formula; space group; theory; result
Pt4IrFe3; Pmma; r²SCAN; "absolute local spin moment on Fe including SOC 3.30 μ_B; absolute local spin moment on Ir including SOC 0.35 μ_B; absolute local spin moment on Pt including SOC 0.31 μ_B; net spin magnetic moment including spin–orbit interaction 11.06 μB per formula unit"
Fe2PtAl3; P4/mmm; r²SCAN; absolute local spin moment on Fe including SOC 1.88 μ_B
SnPuRb2Se4; P2/m; r2SCAN+rVV10; absolute local spin moment on Pu including SOC 4.18 μ_B
Mn3RhIr12; P4/mmm; r²SCAN; absolute local spin moment on Mn including SOC 3.40 μ_B
USe2Cl; Cmcm; r2SCAN+rVV10; "absolute local spin moment on U including SOC 1.30 μ_B; absolute local spin moment on Se including SOC 0.16 μ_B"
Zr2Hf2Mg; Cmcm; r²SCAN; "absolute local spin moment on Zr including SOC 0.19 μ_B; net spin magnetic moment including spin–orbit interaction 0.62 μB per formula unit"
Ag4BiF10; I4/m; r²SCAN; "absolute local spin moment on Ag including SOC 0.45 μ_B; net spin magnetic moment including spin–orbit interaction 2.92 μB per formula unit"
PtPd2Ni2Fe2; C2/m; r²SCAN; "absolute local spin moment on Fe including SOC 3.30 μ_B; absolute local spin moment on Ni including SOC 0.84 μ_B; absolute local spin moment on Pd including SOC 0.30 μ_B; absolute local spin moment on Pt including SOC 0.39 μ_B; net spin magnetic moment including spin–orbit interaction 8.88 μB per formula unit"